When a gain peak (mostly the O-H stretch of OH bonded to Ru) in the infrared difference spectrum (after less before, reacting groups only, field normal to the surface, 20 cm-1 line width) of the step O-Ru(C5H5)* + H2O + H2O → O-Ru(OH)* + CpH + H2O (earlier: RuCp2 binds at O-H and loses Cp as CpH) on low-cristobalite SiO2(101) (single-silanol coverage: 4.9 nm⁻²) (1.6 nm² supercell) is calculated with r2SCAN+rVV10 (remark: not checked against measurements; the product may have lower forms), the ΔIIR gained per cell (equal-height single line) is 11 km/mol.